With DFT-LDA, we obtain for MgZn₂C₃N₆ (No. 12) a mean electron mass of 0.75 electron masses.

With DFT (r2SCAN), we obtain for K₂SrCdBiSb (No. 24) a mean electron mass of 0.10 electron masses.

Calculations on Hf₂SnS₂Se₄ (No. 156) with optB88-vdW yield a mean electron mass of 0.49 electron masses.

With DFT (PBEsol), we obtain for Li₂BaO₂ (No. 164) a mean electron mass of 0.72 electron masses.

With DFT (r2SCAN), we obtain for CsKLi₂ZrSe₄ (No. 3) (remark: doubtful) a mean electron mass of 1.45 electron masses.

With r2SCAN+D3(BJ), we obtain for CaAl₄As₄Se (No. 160) (remark: doubtful) a mean electron mass of 0.45 electron masses.

With DFT-LDA, we obtain for ordered PbZnS₀.₅Te₁.₅ (No. 6) (remark: doubtful: the gap is so narrow that the bands may be inverted) a mean electron mass of 0.11 electron masses.

With MS1, we obtain for BaAg₂SiS₄ (No. 121) a mean electron mass of 0.26 electron masses.